DFT results

r²SCAN+U gives Na5Ce3O8 [R-3m] a Ce 5d partial density of states at the Fermi level per eV per Ce atom of 0.010, a Ce 4f partial density of states at the Fermi level per eV per Ce atom of 3.07 and an O 2p partial density of states at the Fermi level per eV per O atom of 0.006.
r2SCAN gives ZrMnSi2 [Pbam, #55] a Zr 4d partial density of states at the Fermi level per eV per Zr atom of 0.44, a Mn 3d partial density of states at the Fermi level per eV per Mn atom of 0.58 and a Si 3p partial density of states at the Fermi level per eV per Si atom of 0.11.
r2SCAN gives Na3CeSn2S6 [C2/m, #12] a Ce 5d partial density of states at the Fermi level per eV per Ce atom of 0.26, a Ce 4f partial density of states at the Fermi level per eV per Ce atom of 1.59, a Sn 5s partial density of states at the Fermi level per eV per Sn atom of 0.62, a Sn 5p partial density of states at the Fermi level per eV per Sn atom of 0.018 and a S 3p partial density of states at the Fermi level per eV per S atom of 0.30.
r²SCAN+U predicts that Cu2AsO4 [I41/amd] has a Cu 3d partial density of states at the Fermi level per eV per Cu atom of 0.98, an As 4s partial density of states at the Fermi level per eV per As atom of 0.018, an As 4p partial density of states at the Fermi level per eV per As atom of 0.048 and an O 2p partial density of states at the Fermi level per eV per O atom of 0.15.